At the GGA-PBEsol level, ordered ZnS0.5Se0.5 (space group P3m1) (+2.25% uniaxial strain along [0001]) shows a strain energy E_s of 3.306 meV/atom and an applied uniaxial stress (σ > 0 for tension) of 2.596 GPa.
According to GGA-PBEsol, BaAuNaTeSe (space group P2) (-0.8% uniaxial strain along [010]) has a strain energy E_s of 0.121 meV/atom and an applied uniaxial stress (σ > 0 for tension) of -0.153 GPa.
According to GGA-PBEsol, face-centered tetragonal indium (-1.5% biaxial strain in the (100) plane) (remark: doubtful) has a strain energy E_s of 2.823 meV/atom.
According to HSE06+D3(BJ), Sb4Se3 (space group R-3m) (-1% uniaxial strain along [1-100]) has a strain energy E_s of 0.558 meV/atom and an applied uniaxial stress (σ > 0 for tension) of -0.620 GPa.